{"formula": "cubic boron nitride", "case": "Sb substituting for B", "xc": "DFT (r2SCAN)", "number of singly occupied orbitals in the +2 charge state": 0.0, "number of singly occupied orbitals in the +1 charge state": 1, "number of singly occupied orbitals in the 0 charge state": 0.0, "local magnetic moment on the Sb atom in charge state +1, within its PAW sphere [Bohr magnetons]": 0.20}
{"formula": "α-silicon nitride", "case": "Pt interstitial", "xc": "DFT (r2SCAN)", "remark": "the spin is unsure; a lower state may be missing", "number of singly occupied orbitals in the +2 charge state": 0.0, "number of singly occupied orbitals in the +1 charge state": 1, "number of singly occupied orbitals in the 0 charge state": 0.0, "number of singly occupied orbitals in the -1 charge state": 1, "number of singly occupied orbitals in the -2 charge state": 0.0, "number of singly occupied orbitals in the -4 charge state": 0.0}
{"formula": "HfO2", "sg": "Pca21", "case": "Ru on Hf's site", "xc": "DFT (r2SCAN)", "remark": "the spin is unsure", "number of singly occupied orbitals in the -2 charge state": 0.0, "number of singly occupied orbitals in the -4 charge state": 0.0, "local magnetic moment on the Ru atom in charge state +3, within its PAW sphere [Bohr magnetons]": 0.84, "local magnetic moment on the Ru atom in charge state +2, within its PAW sphere [Bohr magnetons]": 1.35, "local magnetic moment on the Ru atom in charge state +1, within its PAW sphere [Bohr magnetons]": 2.11, "local magnetic moment on the Ru atom in charge state 0, within its PAW sphere [Bohr magnetons]": 1.56}
{"formula": "3R-molybdenum disulfide", "sg": "R3m, No. 160", "case": "B interstitial", "xc": "r²SCAN+rVV10", "remark": "the spin is unsure; a lower state may be missing", "number of singly occupied orbitals in the +2 charge state": 1, "number of singly occupied orbitals in the +1 charge state": 0.0, "number of singly occupied orbitals in the 0 charge state": 1, "number of singly occupied orbitals in the -1 charge state": 0.0, "local magnetic moment on the B atom in charge state +2, within its PAW sphere [Bohr magnetons]": 0.17, "local magnetic moment on the B atom in charge state 0, within its PAW sphere [Bohr magnetons]": 0.01}
{"formula": "3C-silicon carbide", "case": "Te substituting for C", "xc": "DFT (r2SCAN)", "number of singly occupied orbitals in the +2 charge state": 0.0, "number of singly occupied orbitals in the +1 charge state": 1, "local magnetic moment on the Te atom in charge state +1, within its PAW sphere [Bohr magnetons]": 0.01}
{"formula": "HfZrO4 (HZO)", "sg": "P21, No. 4", "case": "In substituting for Hf, alloy with ordered site occupancies", "xc": "DFT (r2SCAN)", "number of singly occupied orbitals in the +1 charge state": 0.0, "number of singly occupied orbitals in the 0 charge state": 1, "number of singly occupied orbitals in the -1 charge state": 0.0}